Calculations on rhombohedral CuPd4Mg3 (R-3m, #166) with r²SCAN yield an absorption of a small sphere in water (400 to 700 nm) of 26 μm²/μm³ and an absorption of a small sphere in water (700 to 1350 nm) of 5.2 μm²/μm³.